Calculated properties

OsBr2F2 in Cmmm | r²SCAN+rVV10 | field gradient Vzz (Br) -37.3 ×10²¹ V/m² | field gradient's asymmetry (Br) 0.48 | quadrupole coupling size (Br) 279 MHz | highest NQR line (Br) 144 MHz | field gradient Vzz (F) 11.9 ×10²¹ V/m² | field gradient's asymmetry (F) 0.04